beta-SiC, V_C-B_Si complex, 3C, Q = +1 e, C3v geometry; r2SCAN meta-GGA; mean separation of the defect's boron atom from 3 neighbouring carbon atoms 1.639 angstrom; total magnetic moment (spin contribution) 0 μB